Calculated properties

Sb2F3 (R3, #146)
functional: r2SCAN+rVV10
magnetization M: 0.00 μ_B/atom

Ba4Ti2Nb4O13 (I4/mmm, #139), (001) slab
functional: r²SCAN
E_surf: 0.45 J m-2